First-principles data

CoCp2 adsorbed on bare β-Ga2O3(010), molecular adsorbate, areal density 0.73 nm⁻²
functional: r2SCAN+rVV10
remark: the surface is metastable, as it has a lower form; at best metastable, as a reacted form is lower in r2SCAN+rVV10
shortest bond from adsorbate C to surface Ga: 2.12 Å
largest change in Co-C bond length on adsorption: 0.110 Å
largest change in C-C bond length on adsorption: 0.067 Å
largest change in C-H bond length on adsorption: 0.015 Å